triclinic Al2AsSb (P1) was studied in B3LYP, where its calculated largest energy gap near the Fermi level equals 1.686 eV and its calculated electronic gap between occupied and empty levels equals 1.686 eV.
A neutral Se vacancy (site 1 of 6) in TaNbSSe3 (P3m1) (36-atom cell) was studied in GGA-PBE (remark: doubtful), where its DOS within ~0.4 eV of E_F equals 0.606 states/eV per atom.
Within DFT-LDA, a 2D slab of 3R-WS2 (R3m) (thickness of 2 layers) is found to have a calculated minimum vertical band gap of 1.820 eV. In experiments on bulk WS2 (3R, R3m), the smallest direct gap is 2.06 eV (77 K, A exciton transition energy, exciton binding not added).
trigonal SnSi2Ge3 (P3m1) was studied in GGA-PBEsol, where its unit cell dimension a equals 4.065 Å and its unit-cell parameter c equals 9.960 Å.